r2SCAN+rVV10 run on CsCoFeF7 [P4/n] finished: D_calc = 4.23 g/cm3, formation energy ΔEcp relative to the most competing phases = 8 meV/atom, cohesion energy = 4.28 eV atom⁻¹
r2SCAN+D4 run on dimorphite (As4S3) [Pnma] finished: calculated band gap = 2.20 eV